First-principles data

otherwise H-covered Ge(001) with a (2×1) reconstruction, reaction Ga(C2H5)3(g) → Ga(C2H5)2* + C2H5* (dissociative adsorption) at the two atoms of one dimer (bare Ge and bare Ge), surface cell area 2.56 nm² | HSE06-D3(BJ)//r2SCAN+rVV10 (remark: r2SCAN+rVV10 missed its lab check on barriers) | activation energy from the adsorbed state 0.59 eV | apparent activation energy (TS relative to the separated reactants) -0.53 eV | activation energy of the reverse reaction 2.16 eV | max(Ej − Ei) over all states i and later states j of the reaction path 0.59 eV
amorphous SiO2 with a surface concentration of 1.4 free –OH sites/nm², etch step (*O)SiF3 + H2O(g) → *OH + SiF3(OH)(g) (H2O breaking the last Si-O back bond; once the site has reacted with 2 HF), reaction site: Si, initial bonds to F: 1.56, 1.57 and 1.58 Å, to O: 1.59 Å, bond broken: 1.59 Å, cell area: 1.45 nm² | r2SCAN+rVV10 (remark: this method missed its lab check on barriers; a higher saddle may lie on the way; one patch of a glass that a learned potential made; one site of one small amorphous model; the surface is metastable, as it has a lower form) | activation energy from the adsorbed state 1.04 eV | E(TS) − E(separated reactants) 0.41 eV | transition-state energy relative to the adsorbed products 0.89 eV
Si(110) with all top-layer Si atoms singly H-terminated, reaction Si-H* + Si2Cl6 → Si-Si(SiCl3)Cl2* + HCl (ligand exchange on a hydrogen-ended surface; SiCl3 = trichlorosilyl), 1.25 nm² surface cell | HSE06-D3(BJ)//r2SCAN+rVV10 with a ωB97M-V cluster correction (remark: not checked against measurements) | activation energy from the adsorbed state 2.83 eV | ΔE‡ relative to separated reactants 2.31 eV | transition-state energy relative to the adsorbed products 1.89 eV | overall energy barrier including desorption (largest rise from any state to a subsequent one) 2.83 eV